Relaxed structures from a DFT study of Ga on Hf's site at the coherent twin boundary through the cations on (111) in HfN (Fm-3m)

They can include metastable forms and reference structures, such as a clean host or a free molecule. Learned potentials proposed many of the starting structures, and made any amorphous part.

A guest at one site (GaHf125N126), relaxed in r2SCAN:
252
Lattice="9.6 0 0 -4.8 8.3139 0 0 0 36.7369" pbc="T T T"
Hf 1.61 0.929 1.253
Hf 4.79 0.929 1.253
Hf 8 0.934 1.26
Hf -0.001 3.696 1.257
Hf 3.2 3.684 1.253
Hf 6.401 3.696 1.257
Hf -1.6 6.465 1.257
Hf 1.591 6.461 1.26
Hf 4.809 6.461 1.26
N 3.2 7.39 2.521
N 0.007 1.84 2.557
N 3.2 1.848 2.569
N 6.393 1.84 2.557
N -1.6 4.619 2.551
N 1.61 4.616 2.557
N 4.79 4.616 2.557
N -3.203 7.4 2.557
N 0.003 7.4 2.557
Hf 1.595 2.774 3.85
Hf 4.805 2.774 3.85
Hf 3.2 5.582 3.842
Hf -1.6 8.308 3.85
Hf 1.634 8.294 3.842
Hf 4.766 8.294 3.842
Hf -1.6 2.773 3.854
Hf -3.198 5.542 3.854
Hf -0.002 5.542 3.854
N 1.642 0.948 5.195
N 4.758 0.948 5.195
N 8 0.935 5.181
N 3.2 3.646 5.195
N 0.007 3.691 5.186
N 6.393 3.691 5.186
N -1.6 6.475 5.186
N 1.59 6.461 5.181
N 4.81 6.461 5.181
Hf 0.004 1.846 6.48
Ga 3.2 1.848 6.511
Hf 6.396 1.846 6.48
Hf -1.6 4.619 6.473
Hf 1.604 4.616 6.48
Hf 4.796 4.616 6.48
Hf -3.2 7.394 6.48
Hf 0 7.394 6.48
Hf 3.2 7.39 6.457
N 0 0 7.729
N 6.4 0 7.729
N 3.2 0.078 7.679
N 1.667 2.733 7.679
N 4.733 2.733 7.679
N -1.6 2.777 7.733
N -3.195 5.54 7.733
N -0.005 5.54 7.733
N 3.2 5.543 7.729
Hf 1.603 0.926 9.112
Hf 4.797 0.926 9.112
Hf 8 0.925 9.111
Hf -0.01 3.701 9.128
Hf 3.2 3.691 9.112
Hf 6.41 3.701 9.128
Hf -1.6 6.455 9.128
Hf 1.599 6.466 9.111
Hf 4.801 6.466 9.111
N 0 0 10.507
N 6.4 0 10.507
N -1.6 2.775 10.508
N 1.594 2.775 10.496
N 4.806 2.775 10.496
N -3.197 5.541 10.508
N -0.003 5.541 10.508
N 3.2 5.542 10.507
N -1.6 8.307 10.496
Hf 3.2 1.848 11.741
Hf -0.002 1.847 11.761
Hf 6.402 1.847 11.761
Hf -1.6 4.619 11.783
Hf 1.599 4.62 11.761
Hf 4.801 4.62 11.761
Hf -3.201 7.389 11.761
Hf 0.001 7.389 11.761
Hf 3.2 7.39 11.775
N 1.605 0.927 13.055
N 4.795 0.927 13.055
N 8 0.927 13.057
N 0.004 3.693 13.058
N 3.2 3.69 13.055
N 6.396 3.693 13.058
N -1.6 6.471 13.058
N 1.597 6.465 13.057
N 4.803 6.465 13.057
Hf 1.596 2.774 14.391
Hf 4.804 2.774 14.391
Hf 8 2.768 14.389
Hf 0.003 5.544 14.389
Hf 3.2 5.544 14.389
Hf 6.397 5.544 14.389
Hf -1.6 8.309 14.391
Hf 1.602 8.313 14.389
Hf 4.798 8.313 14.389
N 0.001 1.847 15.695
N 3.2 1.848 15.687
N 6.399 1.847 15.695
N -1.6 4.619 15.693
N 1.601 4.618 15.695
N 4.799 4.618 15.695
N -3.2 7.391 15.695
N 0 7.391 15.695
N 3.2 7.39 15.696
Hf 1.602 0.925 16.99
Hf 4.798 0.925 16.99
Hf 8 0.926 16.99
Hf 0 3.695 16.993
Hf 3.2 3.693 16.99
Hf 6.4 3.695 16.993
Hf -1.6 6.467 16.993
Hf 1.598 6.465 16.99
Hf 4.802 6.465 16.99
N 3.2 0 18.302
N 6.401 -0.001 18.3
N 9.599 -0.001 18.3
N -1.6 2.772 18.303
N 1.6 2.771 18.302
N 4.8 2.771 18.302
N -3.2 5.542 18.303
N 0 5.542 18.303
N 3.2 5.544 18.3
Hf 0 1.847 19.612
Hf 3.2 1.848 19.61
Hf 6.4 1.847 19.612
Hf -1.6 4.619 19.612
Hf 1.601 4.619 19.612
Hf 4.8 4.619 19.612
Hf -3.201 7.39 19.612
Hf 0.001 7.39 19.612
Hf 3.2 7.39 19.616
N 1.601 0.924 20.91
N 4.799 0.924 20.91
N 8 0.924 20.91
N 0 3.695 20.908
N 3.2 3.694 20.91
N 6.4 3.695 20.908
N -1.6 6.467 20.908
N 1.6 6.466 20.91
N 4.8 6.466 20.91
Hf 0 0 22.215
Hf 6.4 0 22.215
Hf -1.6 2.773 22.216
Hf 1.599 2.772 22.216
Hf 4.801 2.772 22.216
Hf -3.199 5.542 22.216
Hf -0.001 5.542 22.216
Hf 3.2 5.543 22.215
Hf -1.6 8.313 22.216
N 0.001 1.846 23.547
N 3.2 1.848 23.546
N 6.399 1.846 23.547
N -1.6 4.619 23.546
N 1.602 4.619 23.547
N 4.798 4.619 23.547
N -3.201 7.391 23.547
N 0.001 7.391 23.547
N 3.2 7.39 23.547
Hf 1.6 0.924 24.838
Hf 4.8 0.924 24.838
Hf 8 0.925 24.839
Hf -0.001 3.696 24.837
Hf 3.2 3.695 24.838
Hf 6.401 3.696 24.837
Hf -1.6 6.465 24.837
Hf 1.599 6.466 24.839
Hf 4.801 6.466 24.839
N 0.001 0 26.101
N 3.2 0.001 26.101
N 6.399 0 26.101
N -1.6 2.772 26.101
N 1.601 2.771 26.101
N 4.799 2.771 26.101
N -3.2 5.542 26.101
N 0 5.542 26.101
N 3.2 5.542 26.101
Hf -0.001 1.847 27.492
Hf 3.2 1.848 27.493
Hf 6.401 1.847 27.492
Hf -1.6 4.619 27.492
Hf 1.6 4.62 27.492
Hf 4.8 4.62 27.492
Hf -3.201 7.39 27.492
Hf 0.001 7.39 27.492
Hf 3.2 7.39 27.492
N -1.6 2.772 28.882
N 1.599 2.772 28.886
N 4.801 2.772 28.886
N -3.2 5.542 28.882
N 0 5.542 28.882
N 3.2 5.544 28.883
N -1.6 8.313 28.886
N 1.602 8.313 28.883
N 4.798 8.313 28.883
Hf 1.597 0.922 30.136
Hf 4.803 0.922 30.136
Hf 8 0.927 30.143
Hf -0.003 3.697 30.143
Hf 3.2 3.699 30.136
Hf 6.403 3.697 30.143
Hf -1.6 6.463 30.143
Hf 1.597 6.465 30.143
Hf 4.803 6.465 30.143
N 0.006 1.844 31.435
N 3.2 1.848 31.438
N 6.394 1.844 31.435
N -1.6 4.619 31.439
N 1.606 4.615 31.435
N 4.794 4.615 31.435
N -3.2 7.397 31.435
N 0 7.397 31.435
N 3.2 7.39 31.432
Hf 1.592 2.776 32.771
Hf 4.808 2.776 32.771
Hf 8 2.769 32.767
Hf 0.002 5.544 32.767
Hf 3.2 5.546 32.771
Hf 6.398 5.544 32.767
Hf -1.6 8.304 32.771
Hf 1.603 8.312 32.771
Hf 4.797 8.312 32.771
N 1.604 0.926 34.067
N 4.796 0.926 34.067
N 8 0.931 34.074
N -0.003 3.697 34.077
N 3.2 3.691 34.067
N 6.403 3.697 34.077
N -1.6 6.463 34.077
N 1.594 6.463 34.074
N 4.806 6.463 34.074
Hf 0.004 1.844 35.369
Hf 3.2 1.848 35.377
Hf 6.396 1.844 35.369
Hf -1.6 4.619 35.371
Hf 1.605 4.617 35.369
Hf 4.795 4.617 35.369
Hf -3.201 7.395 35.369
Hf 0.001 7.395 35.369
Hf 3.2 7.39 35.351
N -1.6 2.77 36.672
N 1.593 2.775 36.679
N 4.807 2.775 36.679
N -3.201 5.543 36.672
N 0.001 5.543 36.672
N 3.2 5.548 36.684
N -1.6 8.306 36.679
N 1.605 8.311 36.684
N 4.795 8.311 36.684

A guest at one site (GaHf125N126), relaxed in r2SCAN:
252
Lattice="9.6 0 0 -4.8 8.3139 0 0 0 36.7369" pbc="T T T"
Hf 1.598 0.923 1.241
Hf 8.002 0.923 1.241
Hf 0 3.708 1.242
Hf -1.588 6.46 1.242
Hf 1.588 6.46 1.242
Hf 4.8 6.468 1.241
Hf 4.8 0.941 1.26
Hf 3.215 3.686 1.26
Hf 6.385 3.686 1.26
N -1.588 4.626 2.523
N 1.588 4.626 2.523
N 0 7.376 2.523
N 0 1.771 2.612
N 3.18 1.836 2.552
N 6.42 1.836 2.552
N 4.8 4.642 2.552
N -3.267 7.429 2.612
N 3.267 7.429 2.612
Hf -1.613 2.799 3.842
Hf 1.613 2.799 3.842
Hf 4.8 2.771 3.837
Hf -3.182 5.518 3.842
Hf 3.182 5.518 3.842
Hf -1.57 8.311 3.842
Hf 1.57 8.311 3.842
Ga 0 0 3.861
Hf 0 5.543 3.863
N 1.556 0.898 5.136
N 8.044 0.898 5.136
N 4.8 6.517 5.136
N 4.8 0.941 5.191
N 0 3.665 5.171
N 3.215 3.686 5.191
N 6.385 3.686 5.191
N -1.626 6.481 5.171
N 1.626 6.481 5.171
Hf 0 1.853 6.483
Hf 3.218 1.858 6.478
Hf 6.382 1.858 6.478
Hf -1.59 4.625 6.45
Hf 1.59 4.625 6.45
Hf 4.8 4.598 6.478
Hf -3.195 7.387 6.483
Hf 0 7.379 6.45
Hf 3.195 7.387 6.483
N 0 0 7.712
N 3.203 0.001 7.715
N 6.397 0.001 7.715
N 1.602 2.773 7.715
N 4.8 2.771 7.731
N 7.998 2.773 7.715
N 0 5.543 7.731
N 3.2 5.54 7.715
N 6.4 5.54 7.715
Hf 1.599 0.923 9.11
Hf 4.8 0.922 9.112
Hf 8.001 0.923 9.11
Hf 0 3.695 9.108
Hf 3.199 3.696 9.112
Hf 6.401 3.696 9.112
Hf -1.6 6.466 9.108
Hf 1.6 6.466 9.108
Hf 4.8 6.467 9.11
N 0 0 10.5
N 3.197 -0.001 10.501
N 6.403 -0.001 10.501
N -1.598 2.769 10.501
N 1.598 2.769 10.501
N 4.8 2.771 10.504
N -3.201 5.545 10.501
N 0 5.543 10.503
N 3.201 5.545 10.501
Hf 0 1.849 11.771
Hf 3.202 1.849 11.769
Hf 6.398 1.849 11.769
Hf -1.6 4.619 11.768
Hf 1.6 4.619 11.768
Hf 4.8 4.616 11.769
Hf -3.199 7.389 11.771
Hf 0 7.39 11.768
Hf 3.199 7.389 11.771
N 1.6 0.924 13.056
N 4.8 0.922 13.058
N 8 0.924 13.056
N 0 3.697 13.059
N 3.198 3.696 13.058
N 6.402 3.696 13.058
N -1.599 6.466 13.059
N 1.599 6.466 13.059
N 4.8 6.467 13.056
Hf 0 0 14.389
Hf 3.199 0.001 14.388
Hf 6.401 0.001 14.388
Hf 1.601 2.77 14.388
Hf 4.8 2.771 14.386
Hf 7.999 2.77 14.388
Hf 0 5.543 14.39
Hf 3.202 5.542 14.388
Hf 6.398 5.542 14.388
N 0 1.849 15.696
N 3.201 1.848 15.697
N 6.399 1.848 15.697
N -1.6 4.619 15.695
N 1.6 4.619 15.695
N 4.8 4.618 15.697
N -3.199 7.389 15.696
N 0 7.39 15.695
N 3.199 7.389 15.696
Hf 1.599 0.923 16.993
Hf 4.8 0.923 16.992
Hf 8.001 0.923 16.993
Hf 0 3.695 16.994
Hf 3.199 3.696 16.992
Hf 6.401 3.696 16.992
Hf -1.6 6.466 16.994
Hf 1.6 6.466 16.994
Hf 4.8 6.468 16.993
N 0 0 18.304
N 3.201 0 18.303
N 6.399 0 18.303
N -1.601 2.772 18.303
N 1.601 2.772 18.303
N 4.8 2.771 18.302
N -3.2 5.542 18.303
N 0 5.543 18.304
N 3.2 5.542 18.303
Hf 0 1.848 19.612
Hf 3.201 1.848 19.614
Hf 6.399 1.848 19.614
Hf -1.6 4.619 19.614
Hf 1.6 4.619 19.614
Hf 4.8 4.618 19.614
Hf -3.2 7.39 19.612
Hf 0 7.391 19.614
Hf 3.2 7.39 19.612
N 1.599 0.923 20.91
N 4.8 0.923 20.91
N 8.001 0.923 20.91
N 0 3.695 20.91
N 3.199 3.695 20.91
N 6.401 3.695 20.91
N -1.6 6.466 20.91
N 1.6 6.466 20.91
N 4.8 6.467 20.91
Hf 0 0 22.219
Hf 3.2 0 22.217
Hf 6.4 0 22.217
Hf -1.6 2.771 22.217
Hf 1.6 2.771 22.217
Hf 4.8 2.771 22.216
Hf -3.201 5.543 22.217
Hf 0 5.543 22.217
Hf 3.201 5.543 22.217
N 0 1.848 23.549
N 3.2 1.848 23.548
N 6.4 1.848 23.548
N -1.599 4.619 23.549
N 1.599 4.619 23.549
N 4.8 4.618 23.548
N -3.199 7.39 23.549
N 0 7.389 23.549
N 3.199 7.39 23.549
Hf 1.6 0.924 24.84
Hf 4.8 0.925 24.84
Hf 8 0.924 24.84
Hf 0 3.694 24.841
Hf 3.201 3.694 24.84
Hf 6.399 3.694 24.84
Hf -1.601 6.467 24.841
Hf 1.601 6.467 24.841
Hf 4.8 6.466 24.84
N 0 0 26.101
N 3.2 0 26.102
N 6.4 0 26.102
N -1.6 2.771 26.102
N 1.6 2.771 26.102
N 4.8 2.771 26.103
N -3.2 5.543 26.102
N 0 5.543 26.102
N 3.2 5.543 26.102
Hf 0 1.847 27.493
Hf 3.2 1.847 27.492
Hf 6.401 1.847 27.492
Hf -1.6 4.619 27.494
Hf 1.6 4.619 27.494
Hf 4.8 4.619 27.492
Hf -3.2 7.39 27.493
Hf 0 7.39 27.494
Hf 3.2 7.39 27.493
N 0 0 28.89
N -1.6 2.774 28.885
N 1.6 2.774 28.885
N 4.8 2.771 28.882
N -3.198 5.541 28.885
N 0 5.543 28.885
N 3.198 5.541 28.885
N -1.598 8.312 28.885
N 1.598 8.312 28.885
Hf 1.607 0.928 30.136
Hf 4.8 0.928 30.149
Hf 7.993 0.928 30.136
Hf 0 3.697 30.146
Hf 3.203 3.693 30.149
Hf 6.397 3.693 30.149
Hf -1.598 6.465 30.146
Hf 1.598 6.465 30.146
Hf 4.8 6.459 30.136
N 0 1.838 31.438
N 3.19 1.842 31.442
N 6.41 1.842 31.442
N -1.601 4.618 31.432
N 1.601 4.618 31.432
N 4.8 4.63 31.442
N -3.208 7.395 31.438
N 0 7.391 31.432
N 3.208 7.395 31.438
Hf 0 0 32.783
Hf -1.6 2.783 32.77
Hf 1.6 2.783 32.77
Hf 4.8 2.771 32.76
Hf -3.19 5.536 32.77
Hf 0 5.543 32.765
Hf 3.19 5.536 32.77
Hf -1.589 8.308 32.77
Hf 1.589 8.308 32.77
N 1.604 0.926 34.061
N 4.8 0.935 34.078
N 7.996 0.926 34.061
N 0 3.684 34.079
N 3.21 3.689 34.078
N 6.39 3.689 34.078
N -1.61 6.472 34.079
N 1.61 6.472 34.079
N 4.8 6.462 34.061
Hf 0 1.835 35.381
Hf 3.185 1.839 35.383
Hf 6.415 1.839 35.383
Hf -1.601 4.619 35.362
Hf 1.601 4.619 35.362
Hf 4.8 4.636 35.383
Hf -3.211 7.396 35.381
Hf 0 7.391 35.362
Hf 3.211 7.396 35.381
N 0 0 36.694
N -1.598 2.787 36.684
N 1.598 2.787 36.684
N 4.8 2.771 36.656
N -3.186 5.537 36.684
N 0 5.543 36.684
N 3.186 5.537 36.684
N -1.588 8.305 36.684
N 1.588 8.305 36.684

A guest at one site (GaHf125N126), relaxed in r2SCAN:
252
Lattice="9.6 0 0 -4.8 8.3139 0 0 0 36.7369" pbc="T T T"
Hf 1.6 0.924 1.231
Hf 4.799 0.932 1.242
Hf 8.001 0.932 1.242
Hf -0.007 3.69 1.242
Hf 3.207 3.69 1.242
Hf 6.4 3.695 1.24
Hf -1.608 6.463 1.242
Hf 1.6 6.466 1.231
Hf 4.808 6.463 1.242
N 6.4 1.846 2.538
N -1.599 4.62 2.538
N 1.6 4.613 2.527
N 4.799 4.62 2.538
N -0.005 7.393 2.527
N 3.205 7.393 2.527
N 0.008 1.843 2.55
N 3.192 1.843 2.55
N -3.2 7.4 2.55
Hf 4.809 2.777 3.839
Hf 7.991 2.777 3.839
Hf 0.003 5.544 3.829
Hf 3.197 5.544 3.829
Hf 6.4 5.532 3.839
Hf 1.6 8.31 3.829
Hf 1.6 2.775 3.852
Hf -1.597 8.312 3.852
Hf 4.797 8.312 3.852
N 1.6 6.466 5.101
N 1.6 0.924 5.176
N 4.79 0.941 5.172
N 8.01 0.941 5.172
N -0.01 3.677 5.172
N 3.21 3.677 5.172
N 6.4 3.695 5.188
N -1.62 6.467 5.172
N 4.82 6.467 5.172
Hf 1.6 4.665 6.425
Hf 0.04 7.367 6.425
Hf 3.16 7.367 6.425
Hf 0.022 1.835 6.524
Hf 3.178 1.835 6.524
Hf 6.4 1.839 6.472
Hf -1.593 4.623 6.472
Hf 4.793 4.623 6.472
Hf -3.2 7.415 6.524
N 1.6 2.913 7.645
N -1.478 8.243 7.645
N 4.678 8.243 7.645
N -1.596 2.769 7.733
N 4.796 2.769 7.733
N -3.2 5.548 7.733
N 0.005 5.545 7.73
N 3.195 5.545 7.73
N 1.6 8.308 7.73
Ga 1.6 0.924 9.122
Hf 4.785 0.902 9.122
Hf 8.015 0.902 9.122
Hf 0.027 3.693 9.122
Hf 3.173 3.693 9.122
Hf 6.4 3.695 9.122
Hf -1.588 6.49 9.122
Hf 1.6 6.466 9.122
Hf 4.788 6.49 9.122
N -1.595 2.769 10.512
N 4.795 2.769 10.512
N -3.2 5.548 10.512
N 0.005 5.545 10.515
N 3.195 5.545 10.515
N 1.6 8.308 10.515
N 1.6 2.912 10.599
N -1.478 8.244 10.599
N 4.678 8.244 10.599
Hf 0.021 1.835 11.722
Hf 3.179 1.835 11.722
Hf -3.2 7.415 11.722
Hf 6.4 1.839 11.773
Hf -1.593 4.623 11.773
Hf 4.793 4.623 11.773
Hf 1.6 4.665 11.819
Hf 0.04 7.367 11.819
Hf 3.16 7.367 11.819
N 1.6 0.924 13.068
N 4.79 0.941 13.073
N 8.01 0.941 13.073
N -0.01 3.678 13.073
N 3.21 3.678 13.073
N 6.4 3.695 13.057
N -1.62 6.467 13.073
N 1.6 6.466 13.144
N 4.82 6.467 13.073
Hf 1.6 2.775 14.393
Hf 4.809 2.777 14.406
Hf 7.991 2.777 14.406
Hf 0.003 5.544 14.416
Hf 3.197 5.544 14.416
Hf 6.4 5.532 14.406
Hf -1.597 8.312 14.393
Hf 1.6 8.311 14.416
Hf 4.797 8.312 14.393
N 0.008 1.843 15.695
N 3.192 1.843 15.695
N 6.4 1.846 15.707
N -1.599 4.619 15.707
N 1.6 4.613 15.718
N 4.799 4.619 15.707
N -3.2 7.399 15.695
N -0.005 7.393 15.718
N 3.205 7.393 15.718
Hf 1.6 0.924 17.014
Hf 4.799 0.932 17.002
Hf 8.001 0.932 17.002
Hf -0.007 3.69 17.002
Hf 3.207 3.69 17.002
Hf 6.4 3.695 17.004
Hf -1.608 6.463 17.002
Hf 1.6 6.466 17.014
Hf 4.808 6.463 17.002
N 1.6 2.779 18.308
N 4.802 2.772 18.319
N 7.998 2.772 18.319
N 0.001 5.543 18.312
N 3.199 5.543 18.312
N 6.4 5.54 18.319
N -1.594 8.31 18.308
N 1.6 8.312 18.312
N 4.794 8.31 18.308
Hf 0.005 1.845 19.618
Hf 3.195 1.845 19.618
Hf 6.4 1.843 19.621
Hf -1.596 4.621 19.621
Hf 1.6 4.616 19.625
Hf 4.796 4.621 19.621
Hf -3.2 7.396 19.618
Hf -0.003 7.392 19.625
Hf 3.203 7.392 19.625
N 1.6 0.924 20.926
N 4.799 0.927 20.917
N 8.001 0.927 20.917
N -0.003 3.692 20.917
N 3.203 3.692 20.917
N 6.4 3.695 20.913
N -1.604 6.466 20.917
N 1.6 6.466 20.913
N 4.804 6.466 20.917
Hf 1.6 2.777 22.218
Hf 4.802 2.772 22.222
Hf 7.998 2.772 22.222
Hf 0.003 5.544 22.221
Hf 3.197 5.544 22.221
Hf 6.4 5.541 22.222
Hf -1.595 8.311 22.218
Hf 1.6 8.311 22.221
Hf 4.795 8.311 22.218
N 6.4 1.847 23.55
N -1.599 4.619 23.55
N 4.799 4.619 23.55
N 0.004 1.845 23.551
N 3.196 1.845 23.551
N 1.6 4.615 23.554
N -3.2 7.395 23.551
N -0.004 7.392 23.554
N 3.204 7.392 23.554
Hf 1.6 0.924 24.847
Hf 4.803 0.925 24.843
Hf 7.997 0.925 24.843
Hf -0.002 3.697 24.843
Hf 3.202 3.697 24.843
Hf 6.4 3.695 24.84
Hf -1.599 6.463 24.843
Hf 1.6 6.466 24.837
Hf 4.8 6.463 24.843
N 3.201 -0.001 26.1
N 9.599 -0.001 26.1
N -1.6 2.771 26.102
N 1.6 2.773 26.1
N 4.8 2.771 26.102
N -3.2 5.542 26.102
N 0.001 5.543 26.102
N 3.199 5.543 26.102
N 1.6 8.313 26.102
Hf 0 1.848 27.491
Hf 3.2 1.848 27.491
Hf 6.4 1.847 27.491
Hf -1.599 4.619 27.491
Hf 1.6 4.619 27.491
Hf 4.799 4.619 27.491
Hf -3.2 7.39 27.491
Hf 0 7.39 27.491
Hf 3.2 7.39 27.491
N 3.201 -0.001 28.882
N 9.599 -0.001 28.882
N -1.6 2.771 28.88
N 1.6 2.773 28.882
N 4.8 2.771 28.88
N -3.2 5.542 28.88
N 0.001 5.543 28.88
N 3.199 5.543 28.88
N 1.6 8.313 28.88
Hf 1.6 0.924 30.134
Hf 4.803 0.925 30.139
Hf 7.997 0.925 30.139
Hf -0.002 3.697 30.139
Hf 3.202 3.697 30.139
Hf 6.4 3.695 30.142
Hf -1.599 6.463 30.139
Hf 1.6 6.466 30.145
Hf 4.799 6.463 30.139
N 0.004 1.845 31.431
N 3.196 1.845 31.431
N 6.4 1.846 31.432
N -1.599 4.619 31.432
N 1.6 4.615 31.428
N 4.799 4.619 31.432
N -3.2 7.395 31.431
N -0.004 7.392 31.428
N 3.204 7.392 31.428
Hf 1.6 2.777 32.764
Hf 4.802 2.772 32.759
Hf 7.998 2.772 32.759
Hf 0.003 5.544 32.76
Hf 3.197 5.544 32.76
Hf 6.4 5.541 32.759
Hf -1.595 8.311 32.764
Hf 1.6 8.31 32.76
Hf 4.795 8.311 32.764
N 1.6 0.924 34.056
N 4.799 0.928 34.064
N 8.001 0.928 34.064
N -0.003 3.692 34.064
N 3.203 3.692 34.064
N 6.4 3.695 34.069
N -1.604 6.466 34.064
N 1.6 6.466 34.069
N 4.804 6.466 34.064
Hf 0.005 1.845 35.363
Hf 3.195 1.845 35.363
Hf 6.4 1.843 35.361
Hf -1.596 4.621 35.361
Hf 1.6 4.616 35.357
Hf 4.796 4.621 35.361
Hf -3.2 7.396 35.363
Hf -0.003 7.392 35.357
Hf 3.203 7.392 35.357
N 1.6 2.779 36.673
N 4.802 2.773 36.662
N 7.998 2.773 36.662
N 0.001 5.543 36.669
N 3.199 5.543 36.669
N 6.4 5.54 36.662
N -1.594 8.31 36.673
N 1.6 8.312 36.669
N 4.794 8.31 36.673
